Simulation summary

crystal, space group, case, functional, remark, net spin moment [μ_B/atom]
ScFeCo2Sb2, Pmn21, "(010) surface, 8.2 Å film", r²SCAN, -, 0.79
Fe4Pt3Ni, P4/mmm, "(110) surface, 7.5 Å film", GGA-PBEsol, -, 1.68
1T-S2V, -, -, LDA, -, 0.00
RhNi3Pd2, P4/mmm, -, GGA-PBEsol, doubtful, 0.57
(100) Fe2PtTa surface, #119, 7.4 Å film, HSE06, -, 1.28
La2NiCuO6, -, "(11-20) film, about 11 Å thick, with N for the outermost O", GGA-PBEsol, -, 0.17
Ni3Rh2, -, "(0001) film, about 10 Å thick ({111} on the underlying cubic axes), with Co for the outermost Ni", PBEsol+SOC, -, 1.14
La3Co3Sb, P63/m, -, GGA-PBEsol, -, 0.29
V2IrC, -, "(11-20) film, about 7 Å thick (on the ordered crystal's own axes), with Co for the outermost Ir", r²SCAN, doubtful, 0.02
(100) LaNiO4Sr surface, #107, 9.5 Å film, HSE12, -, 0.14
(010) double perovskite La2LiO6Re surface, -, 5.7 Å film, r²SCAN+rVV10, -, 0.00
(110) AlMnPt2 surface, #123, 4.0 Å film, r²SCAN, not the ground state, 1.15
(010) MnPtRh3 surface, #11, 7.6 Å film, BEEF-vdW, not the ground state, 0.66
(100) Li3O4U surface, #139, 11.1 Å film, HSE06, -, 0.12
AsFe, -, "(001) film, about 9 Å thick, with P for the outermost As", r²SCAN, -, 0.86
(001) Co5FeMn6 surface, #71, 5.9 Å film, HISS, -, 2.94
BaMnP2S8, #147, -, HSE06, -, 0.25
(10-10) CsMo2O8V surface, #164, 14.7 Å film, HSE06, -, 0.17
(110) L21 GeMn2Ti surface, -, 6.1 Å film, GGA-PBEsol, doubtful, 0.82
(100) InPt2U2 surface, #127, 11.5 Å film, PBEsol+SOC, not the ground state, 0.74
Fe3Co3Ni, I4mm, "(110) surface, 3.5 Å film", r²SCAN, -, 2.24
(100) Co2Mg3Y2 surface, #65, 3.7 Å film, GGA-PBEsol, -, 0.26
Cl6MnSnTl2, #148, -, HSE12, not the ground state, 0.50
(11-20) AlC2Mn4Sn surface, #187, 5.9 Å film, HISS, not the ground state, 1.58